Q: What does r²SCAN with HSE06 band edges give for a Pd vacancy defect in MgPd₂PtO₆ (Cmmm, No. 65) (remark: further charges may be stable)?
A: The double acceptor level (−/2−) above Ev is 0.06 eV, the double acceptor level (−/2−) below Ec is 0.43 eV, the triple acceptor level (2−/3−) above Ev is 0.32 eV, the triple acceptor level (2−/3−) below Ec is 0.17 eV, the transition level (3−/4−) above Ev is 0.45 eV and the transition level (3−/4−) below Ec is 0.04 eV.